Calculated properties

Crystal	System	Functional	Remark	Result
amorphous Al2O3	one He atom, at one cell's bottleneck, in a ring of 5 Al and 5 O atoms, centred 1.58 Å from the nearest atom of the undisturbed glass, closest contact He to Al 1.74 Å	transition-state theory on r2SCAN+rVV10	not checked against measurements; a learned potential made the glass; bonds of the glass change; uncertain by an order of magnitude or more; a real film may be far more permeable	log10 of the permeability in mol/(m s Pa) (that cell's, dilute gas, 25 °C) -46.9; log10 of the permeability in mol/(m s Pa) (that cell's, dilute gas, 200 °C) -34.4; log10 of the permeability in mol/(m s Pa) (that cell's, dilute gas, 400 °C) -28.1
amorphous SiO₂ network	one CO2 molecule, passing through a ring of 9 Si and 9 O at one periodic cell's bottleneck, centred 2.2 Å from the nearest atom of the undisturbed structure, closest contact 2.49 Å between C of the gas and O of the glass	transition-state theory on r2SCAN+rVV10	not checked against measurements; a learned potential made the glass; uncertain by an order of magnitude or more; a real film may be far more permeable	log10 of the permeability in mol/(m s Pa) (that cell's, dilute gas, 200 °C) -21.4; log10 of the permeability in mol/(m s Pa) (that cell's, dilute gas, 400 °C) -19.7; log10 of the permeability in mol/(m s Pa) (that cell's, dilute gas, 900 °C) -17.8
organosilicate glass (SiCOH) with one methyl group to each Si (modelled as Si22C22O33H66)	one H2O molecule	transition-state theory on r2SCAN+rVV10	not checked against measurements; the glass is a bond-switching model; uncertain by an order of magnitude or more; a real film may be far more permeable; in some cells a lower path may be missing	log10 of the permeability in mol/(m s Pa) (dilute gas, 200 °C, median over 5 cells) -13.9; log10 of the permeability in mol/(m s Pa) (dilute gas, 400 °C, median over 5 cells) -14.1
OSG (SiCOH) with a Si-CH₂-Si to Si-O-Si ratio of 1:3 (Si₃₂C₁₆O₄₈H₃₂ cell)	one Cl2 molecule, at the limiting constriction of one cell, ringed by 8 Si, 1 C and 7 O atoms, centre 1.9 Å from the nearest atom of the unperturbed matrix, nearest contact Cl–H at 2.37 Å	transition-state theory on r2SCAN+rVV10	not checked against measurements; the glass is a bond-switching model; for the intact gas, which may also react with the glass; one of the path's saddles is unconfirmed, so the barrier may be too low; uncertain by an order of magnitude or more; a real film may be far more permeable	log10 of the permeability in mol/(m s Pa) (that cell's, dilute gas, 200 °C) -58.1; log10 of the permeability in mol/(m s Pa) (that cell's, dilute gas, 400 °C) -45.6
amorphous silicon oxycarbide with 9% C and no H (modelled as Si42C10O64)	one N2 molecule, at one cell's bottleneck, in a ring of 7 Si and 7 O atoms, centred 2.31 Å from the nearest atom of the undisturbed glass, closest contact N to O 2.52 Å	transition-state theory on r2SCAN+rVV10	not checked against measurements; the glass is a bond-switching model; for the intact gas, which may also react with the glass; uncertain by an order of magnitude or more; a real film may be far more permeable	log10 of the permeability in mol/(m s Pa) (that cell's, dilute gas, 25 °C) -29.7; log10 of the permeability in mol/(m s Pa) (that cell's, dilute gas, 200 °C) -24.4; log10 of the permeability in mol/(m s Pa) (that cell's, dilute gas, 400 °C) -21.7; log10 of the permeability in mol/(m s Pa) (that cell's, dilute gas, 900 °C) -18.7
amorphous Si₄O₅N₂ network	one triplet O2 molecule	transition-state theory on PBE0-D3(BJ) on r2SCAN+rVV10 geometries	not checked against measurements; a learned potential made the glass; the search can miss sites where the gas takes an electron or reacts; uncertain by an order of magnitude or more; a real film may be far more permeable	log10 of the permeability in mol/(m s Pa) (dilute gas, 25 °C, median over 5 cells) -40.8; log10 of the permeability in mol/(m s Pa) (dilute gas, 200 °C, median over 5 cells) -31.3; log10 of the permeability in mol/(m s Pa) (dilute gas, 400 °C, median over 5 cells) -26.5; log10 of the permeability in mol/(m s Pa) (dilute gas, 900 °C, median over 5 cells) -21.5
amorphous Ga2O3	one H2O molecule	transition-state theory on r2SCAN+rVV10	not checked against measurements; a learned potential made the glass; for the intact gas, which may also react with the glass; may be too low, as a cell with no path isn't counted; uncertain by an order of magnitude or more; a real film may be far more permeable; in some cells the gas reacts beyond the saddle, or one of the path's saddles is unconfirmed, so the barrier may be too low	log10 of the permeability in mol/(m s Pa) (dilute gas, 25 °C, median from one cell) -53.4; log10 of the permeability in mol/(m s Pa) (dilute gas, 200 °C, median from one cell) -39.8; log10 of the permeability in mol/(m s Pa) (dilute gas, 400 °C, median from one cell) -32.9
SiOₓ (amorphous, x = 1.75, cell formula Si₄₀O₇₀)	one Ar atom, passing through a ring of 7 Si and 6 O at one periodic cell's bottleneck, centred 2.44 Å from the nearest atom of the undisturbed structure, closest contact 2.71 Å between Ar of the gas and O of the glass	transition-state theory on r2SCAN+rVV10	not checked against measurements; the glass is a bond-switching model; uncertain by an order of magnitude or more; a real film may be far more permeable	log10 of the permeability in mol/(m s Pa) (that cell's, dilute gas, 200 °C) -21.1; log10 of the permeability in mol/(m s Pa) (that cell's, dilute gas, 400 °C) -19.0; log10 of the permeability in mol/(m s Pa) (that cell's, dilute gas, 900 °C) -16.9
amorphous SiC:H dielectric whose H atomic fraction is 42% (represented by Si₄₀C₄₄H₆₀)	one H2 molecule	transition-state theory on r2SCAN+rVV10	not checked against measurements; the glass is a bond-switching model; uncertain by an order of magnitude or more; a real film may be far more permeable	log10 of the permeability in mol/(m s Pa) (dilute gas, 25 °C, median over 5 cells) -27.6; log10 of the permeability in mol/(m s Pa) (dilute gas, 200 °C, median over 5 cells) -22.2; log10 of the permeability in mol/(m s Pa) (dilute gas, 400 °C, median over 5 cells) -19.5
amorphous SiBCN with 8% H (modelled as Si28B24N54C8H10)	one Kr atom	transition-state theory on r2SCAN+rVV10	not checked against measurements; the glass is a bond-switching model; may hold only below about 10^5 Pa; uncertain by an order of magnitude or more; a real film may be far more permeable	log10 of the permeability in mol/(m s Pa) (dilute gas, 25 °C, median over 5 cells) -52.0
amorphous Al2SiO5	one H2 molecule	transition-state theory on r2SCAN on r2SCAN+rVV10 geometries	not checked against measurements; a learned potential made the glass; uncertain by an order of magnitude or more; a real film may be far more permeable	log10 of the permeability in mol/(m s Pa) (dilute gas, 25 °C, median over 5 cells) -38.8; log10 of the permeability in mol/(m s Pa) (dilute gas, 200 °C, median over 5 cells) -29.4; log10 of the permeability in mol/(m s Pa) (dilute gas, 400 °C, median over 5 cells) -24.6; log10 of the permeability in mol/(m s Pa) (dilute gas, 900 °C, median over 5 cells) -19.7
amorphous porous organosilicate (SiCOH) with a 2:3 molar ratio of methyl groups to silicon (Si₂₇C₁₈O₄₅H₅₄ structural model)	one HF molecule, closest guest–host pair H···O at 2.27 Å, in one cell's bottleneck centred 2.59 Å from the nearest atom of the glass without the guest	transition-state theory on r2SCAN+rVV10	not checked against measurements; the glass is a bond-switching model; may hold only below about 10^4 Pa; a lower path may be missing; uncertain by an order of magnitude or more; a real film may be far more permeable	log10 of the permeability in mol/(m s Pa) (that cell's, dilute gas, 25 °C) -10.0
amorphous Si₄₄N₆₂H₂₆ (a model of SiN:H at 20 at.% H concentration)	one HF molecule, at the limiting constriction of one model cell, a ring with 7 Si and 7 N, centered 0.88 Å from the closest atom of the gas-free glass, tightest contact H–H at 1.09 Å	transition-state theory on r2SCAN+rVV10	not checked against measurements; the glass is a bond-switching model; for the intact gas, which may also react with the glass; uncertain by an order of magnitude or more; a real film may be far more permeable	log10 of the permeability in mol/(m s Pa) (that cell's, dilute gas, 200 °C) -38.9; log10 of the permeability in mol/(m s Pa) (that cell's, dilute gas, 400 °C) -31.9
amorphous SiOCN with 11% H (modelled as Si40O40N18C10H14)	one HCl molecule, at one cell's bottleneck, in a ring of 9 Si, 2 C, 4 N and 3 O atoms, centred 1.8 Å from the nearest atom of the undisturbed glass, closest contact H to H 1.91 Å	transition-state theory on r2SCAN+rVV10	not checked against measurements; the glass is a bond-switching model; may hold only below about 10^3 Pa; for the intact gas, which may also react with the glass; uncertain by an order of magnitude or more; a real film may be far more permeable	log10 of the permeability in mol/(m s Pa) (that cell's, dilute gas, 25 °C) -34.4
amorphous Si2N2O	one H2 molecule	transition-state theory on r2SCAN on r2SCAN+rVV10 geometries	not checked against measurements; a learned potential made the glass; uncertain by an order of magnitude or more; a real film may be far more permeable	log10 of the permeability in mol/(m s Pa) (dilute gas, 25 °C, median over 5 cells) -37.3; log10 of the permeability in mol/(m s Pa) (dilute gas, 200 °C, median over 5 cells) -28.5; log10 of the permeability in mol/(m s Pa) (dilute gas, 400 °C, median over 5 cells) -24.0; log10 of the permeability in mol/(m s Pa) (dilute gas, 900 °C, median over 5 cells) -19.5
a-SiCN:H (21 at.% H, Si₄₆N₃₂C₂₆H₂₈)	one N2 molecule, closest guest–host pair N···H at 1.93 Å, in one cell's bottleneck centred 1.21 Å from the nearest atom of the glass without the guest	transition-state theory on r2SCAN+rVV10	not checked against measurements; the glass is a bond-switching model; for the intact gas, which may also react with the glass; the gas only turns or shifts at the saddle; the gas is partly an ion, which semilocal DFT favours; uncertain by an order of magnitude or more; a real film may be far more permeable	log10 of the permeability in mol/(m s Pa) (that cell's, dilute gas, 25 °C) -91.5; log10 of the permeability in mol/(m s Pa) (that cell's, dilute gas, 200 °C) -63.6; log10 of the permeability in mol/(m s Pa) (that cell's, dilute gas, 400 °C) -49.4
low-k organosilicate glass (SiCOH) with a 1:3 CH3:Si ratio (Si₃₀C₁₀O₅₅H₃₀ supercell)	one HCl molecule, closest guest–host pair H···O at 1.89 Å, in one cell's bottleneck centred 1.02 Å from the nearest atom of the glass without the guest	transition-state theory on r2SCAN+rVV10	not checked against measurements; the glass is a bond-switching model; may hold only below about 10^5 Pa; uncertain by an order of magnitude or more; a real film may be far more permeable	log10 of the permeability in mol/(m s Pa) (that cell's, dilute gas, 25 °C) -23.5
BSG oxide with a 4:15 B-to-Si atomic ratio (simulation cell Si₃₀B₈O₇₂)	one H2 molecule, passing through a ring of 7 Si and 7 O at one periodic cell's bottleneck, centred 2.06 Å from the nearest atom of the undisturbed structure, closest contact 2.16 Å between H of the gas and O of the glass	transition-state theory on r2SCAN+rVV10	not checked against measurements; the glass is a bond-switching model; uncertain by an order of magnitude or more; a real film may be far more permeable	log10 of the permeability in mol/(m s Pa) (that cell's, dilute gas, 25 °C) -20.0; log10 of the permeability in mol/(m s Pa) (that cell's, dilute gas, 200 °C) -17.4; log10 of the permeability in mol/(m s Pa) (that cell's, dilute gas, 400 °C) -16.1; log10 of the permeability in mol/(m s Pa) (that cell's, dilute gas, 900 °C) -14.6
hydrogenated amorphous silicon carbonitride (SiCN:H) with 39% H (modelled as Si36N22C28H54)	one NO molecule, at one cell's bottleneck, in a ring of 12 Si, 5 C and 7 N atoms, centred 1.37 Å from the nearest atom of the undisturbed glass, closest contact O to H 2.02 Å	transition-state theory on r2SCAN+rVV10	not checked against measurements; the glass is a bond-switching model; the search can miss sites where the gas takes an electron or reacts; the top is approximate, as no saddle converged; uncertain by an order of magnitude or more; a real film may be far more permeable	log10 of the permeability in mol/(m s Pa) (that cell's, dilute gas, 25 °C) -33.8; log10 of the permeability in mol/(m s Pa) (that cell's, dilute gas, 200 °C) -27.1; log10 of the permeability in mol/(m s Pa) (that cell's, dilute gas, 400 °C) -23.7
fluorosilicate glass (SiOF) with 7 atomic percent fluorine (model composition Si₃₆F₈O₆₈)	one NH3 molecule, closest guest–host pair H···O at 2.19 Å, in one cell's bottleneck centred 2.26 Å from the nearest atom of the glass without the guest	transition-state theory on r2SCAN+rVV10	not checked against measurements; the glass is a bond-switching model; may hold only below about 10^5 Pa; a lower path may be missing; uncertain by an order of magnitude or more; a real film may be far more permeable	log10 of the permeability in mol/(m s Pa) (that cell's, dilute gas, 25 °C) -20.6
P-doped amorphous SiO2 (PSG) with eight Si atoms for every P atom (simulation cell Si₃₂P₄O₇₄)	one Cl2 molecule, passing through a ring of 9 Si and 9 O at one periodic cell's bottleneck, centred 1.74 Å from the nearest atom of the undisturbed structure, closest contact 2.64 Å between Cl of the gas and O of the glass	transition-state theory on r2SCAN+rVV10	not checked against measurements; the glass is a bond-switching model; uncertain by an order of magnitude or more; a real film may be far more permeable	log10 of the permeability in mol/(m s Pa) (that cell's, dilute gas, 25 °C) -41.5; log10 of the permeability in mol/(m s Pa) (that cell's, dilute gas, 200 °C) -32.1; log10 of the permeability in mol/(m s Pa) (that cell's, dilute gas, 400 °C) -27.2; log10 of the permeability in mol/(m s Pa) (that cell's, dilute gas, 900 °C) -22.2
amorphous Al₃O₃N network	one H2 molecule, at the bottleneck of one simulation cell, within a ring of 4 Al, 1 N and 3 O, centered 0.94 Å from the nearest atom of the unperturbed glass, shortest contact H···O 1.60 Å	transition-state theory on r2SCAN+rVV10	not checked against measurements; a learned potential made the glass; bonds of the glass change; for the intact gas, which may also react with the glass; uncertain by an order of magnitude or more; a real film may be far more permeable	log10 of the permeability in mol/(m s Pa) (that cell's, dilute gas, 25 °C) -57.2; log10 of the permeability in mol/(m s Pa) (that cell's, dilute gas, 200 °C) -41.2; log10 of the permeability in mol/(m s Pa) (that cell's, dilute gas, 400 °C) -33.1
amorphous SiO2 with one OH group to six Si (modelled as Si36O75H6)	one NH3 molecule	transition-state theory on r2SCAN+rVV10	not checked against measurements; the glass is a bond-switching model; may hold only below about 10^-1 Pa; uncertain by an order of magnitude or more; a real film may be far more permeable; in some cells what the saddle joins is unconfirmed, or the barrier is only a lower bound for its path, or a lower path may be missing, or one of the path's saddles is unconfirmed, so the barrier may be too low	log10 of the permeability in mol/(m s Pa) (dilute gas, 25 °C, median over 5 cells) -22.3
sp²-bonded amorphous phase of BN	one NH3 molecule	transition-state theory on rev-vdW-DF2 on r2SCAN+rVV10 geometries	not checked against measurements; the glass is a bond-switching model; may hold only below about 10^-11 Pa; for the intact gas, which may also react with the glass; uncertain by an order of magnitude or more; a real film may be far more permeable; in some cells a lower path may be missing, or the barrier is only a lower bound for its path, or one of the path's saddles is unconfirmed, so the barrier may be too low	log10 of the permeability in mol/(m s Pa) (dilute gas, 25 °C, median over 5 cells) -57.7